Simulation summary

HSE06 run on 36H-SiC (space group P3m1), +4.5% shear strain between [0001] and [11-20] finished: mean distance to the nearest neighbour = 1.869 Å, shortest distance from C to its first shell of neighbours = 1.869 Å, longest distance from C to its first shell of neighbours = 1.899 Å
MS-PBEl run on AuGa6Sr (space group P4/mmm) finished: formation energy = -0.40 eV per atom
PBEsol run on FeMnNiPt (space group Pmmm), -0.75% biaxial strain in the (001) plane finished: volume = 12.2 Å³ per atom
r2SCAN run on CrGa3 (space group I4/mmm) (remark: not the ground state) finished: volume = 14.8 Å³ per atom
OFR2 run on Ca4CdSn2 (space group R-3m), at 6 GPa finished: density of states within about 0.2 eV of the Fermi level = 0.233 states/eV per atom
HSE06+D3(BJ) run on C4Cl3CoO4Ge (space group R3), at 2 GPa finished: volume = 17.0 Å³ per atom
PBEsol run on GdP2Y (space group R-3m), -1.2% biaxial strain in the (0001) plane finished: strain normal to the (0001) plane = 0.977 %
PBEsol run on CdS4Zn3 (space group P-4m2) finished: shear modulus (Hill average) = 28.90 GPa, Young's modulus (Hill average) = 76.75 GPa, elastic constant C11 = 120.8 GPa, elastic constant C12 = 37.69 GPa, elastic constant C13 = 62.94 GPa
WC run on Al4Co2Cu (space group R-3m) (remark: doubtful: it includes the strain energy of another functional's geometry) finished: formation energy = -0.41 eV per atom
r2SCAN run on Ag5Ni2RuTi2 (space group P4/mmm) finished: magnetic moment = 0.44 μB per atom
r²SCAN+rVV10 run on C10H6Ga2F4N4 (space group C2/m), +3% uniaxial strain along [001] (remark: doubtful) finished: hole mass (harmonic mean over directions) = 3.018 m_e
SevenNet-l3i5 (machine-learned potential) run on AlGaP2 (space group P3m1) finished: formation energy = -0.53 eV per atom